Calculations on P on Si's site next to a vacancy of Si in 3C-SiC [F-43m] with hybrid DFT (HSE06) (remark: P_Si–v_Si can rearrange into a lower defect) yield a net spin moment (charge -1) of 2 μB.
Calculations on substitutional Ca on the Ga site complexed with a Ga vacancy in GaN with hybrid DFT (HSE06) (remark: Ca_Ga–v_Ga(-4) may not be converged; Ca_Ga–v_Ga can rearrange into a lower defect) yield a net spin moment (charge -4) of 0 μB.
With hybrid DFT (HSE06), we obtain for S on O's site next to Sc on Hf's site in monoclinic HfO2 [P21/c] (remark: S_O–Sc_Hf(+5) may not be converged; a level of S_O–Sc_Hf may be missing) a net spin moment (charge +5) of 0 μB.
With hybrid DFT (HSE06), we obtain for substitutional Hf on the Ge site complexed with a H interstitial defect in α-quartz GeO2 [#152] (remark: the host may rearrange around Hf_Ge–H_i(-1)) a net spin moment (charge -1) of 0 μB.
Calculations on substitutional Hf on the Si site complexed with a Cu interstitial defect in quartz (SiO2) [#154] with hybrid DFT (HSE06) (remark: the host may rearrange around Hf_Si–Cu_i(-1)) yield a net spin moment (charge -1) of 0 μB.
Calculations on substitutional Ga on the Hf site in HfZrO4 [#7] (ordered alloy phase) with hybrid DFT (HSE06) (remark: the host may rearrange around Ga_Hf(+1)) yield a net spin moment (charge +1) of 2 μB.
With hybrid DFT (HSE06), we obtain for substitutional Cl on the Te site complexed with substitutional Cl on the Te site in ZnTe (remark: the host may rearrange around Cl_Te–Cl_Te(-2)) a net spin moment (charge -2) of 0 μB.
With hybrid DFT (HSE06), we obtain for an Al substitutional complexed with an Al substitutional in Si a net spin moment (charge 0) of 0 μB, a net spin moment (charge -1) of 1 μB and a net spin moment (charge -2) of 0 μB.